ωB97M-V//r2SCAN+rVV10 predicts that the reaction O-[C4H12NSi]* + MoCp2H2 → O-MoH(C5H5)2* + [C4H12NSi]H (MoCp2H2 = bis(cyclopentadienyl)dihydridomolybdenum) at a full inhibitor layer of bis(dimethylamino)dimethylsilane (bound by SiMe2(NMe2)2 + H* → SiC4H12N* + C2H7N; 2.1 per nm²) on amorphous SiO2 with 4.1 OH per nm² (1.45 nm² cell) (remark: not checked against measurements; from a constrained structure, not a true saddle; one patch of a glass that a learned potential made; the slab has a lower form) has a saddle-point energy relative to the isolated reactants of 3.08 eV and a ΔE‡ (from the adsorbed state) of 3.98 eV.